Simulation summary

aqueous [Sn(C6H4O2)(OH)]⁻ ion, distorted trigonal pyramidal, singlet, ligand bound by 2 phenolic O; ligand, in any protonation state: catecholate; ωB97M-V/SMD//B3LYP-D4 with no outer waters; intrinsic atomic orbital (IAO) charge of the Sn atom: 1.03 e; ligand IAO charge, catecholate: -1.39 e; IAO charge on the hydroxide ligand: -0.65 e; IAO charge on the most positive H: 0.373 e
aqueous species Sn(C6H4O7)(H2O)²⁻, distorted seesaw, singlet, ligand bound by 1 alcohol O and 2 carboxyl O; ligand, in any protonation state: citrate; ωB97M-V/SMD//B3LYP-D4 with no outer waters; intrinsic atomic orbital (IAO) charge of the Sn atom: 1.08 e; total IAO partial charge on citrate: -3.09 e; IAO charge on the water ligand: 0.01 e; IAO charge on the most positive H: 0.407 e